Calculated properties

We ran r2SCAN on orthorhombic Sc4As3S (Cmmm, #65) and found that its net spin moment is 0.00 μB/atom.
We ran r2SCAN+rVV10 on tetragonal Cs4ZnBeSn2Te8 (P42/nnm, #134) and found that its net spin moment is 0.00 μB/atom.
We ran PBEsol on monoclinic ZnZr4N6 (C2/m, #12) and found that its calculated band gap Eg is 0.78 eV.
We ran r2SCAN on the (201) surface of Zr3Si2 (P4/mbm) and found that its surface energy σ is 1.96 J/m^2.
We ran r2SCANh on orthorhombic Sc2WO6 (Pbcn, #60) and found that its formation energy is -3.21 eV atom⁻¹.
When CaGa2O4 (P21/c) is calculated with HSE06 with spin-orbit coupling where it matters, the electron band mass is 0.38 mₑ.
We ran Boltzmann equation in PET-OMat, on a structure that the potential relaxed and DFT didn't on trigonal NiAs2O6 (P-31m, #162) (temperature: 300) and found that its mean phonon thermal conductivity κph at 300 K from the Peierls-Boltzmann equation with a learned interatomic potential is 16.34 W/mK, its largest principal value of the lattice thermal conductivity tensor at 300 K (machine learning interatomic potential, phonon BTE) is 18.99 W/mK, its κL along the lowest-κ direction at 300 K (MLIP, BTE) is 11.04 W/mK, its ratio of κL along the most conductive direction to that along the least conductive at 300 K (Boltzmann transport, ML interatomic potential) is 1.72, its Tr(κL)/3 of the isotope-pure crystal at 300 K from the phonon Boltzmann equation with an ML interatomic potential is 16.48 W/mK and its mode-averaged relative phonon linewidth ⟨Γ/ω⟩ (MLFF + BTE, 300 K) is 1.03 %.
When chalcopyrite ZnSiSb2 (temperature: 300, mass of: Si, mass: 118.7) is calculated with Boltzmann equation in r2SCAN, with Si's mass set to 118.7, the wave-like tunneling fraction of the lattice thermal conductivity at 300 K from the Boltzmann transport equation in r2SCAN with the mass of one element altered is 1.00 %, the Γ_4ph/Γ_total of heat-carrying phonons at 300 K (r2SCAN, BTE, mass of one element changed) is 11.6 %, the mean free path above which phonons carry half of the heat at 300 K (Boltzmann transport equation, r²SCAN, altered mass for one element) is 201.1 nm, the a-axis lattice thermal conductivity κ_lat at 300 K with mass substitution on one element (r2SCAN, phonon BTE) is 17.11 W/mK, the b-axis lattice thermal conductivity at 300 K (BTE, r2SCAN) with the atomic mass of one element changed is 17.11 W/mK and the lattice thermal conductivity along the c axis at 300 K (BTE, r2SCAN, one element's mass modified) is 17.83 W/mK.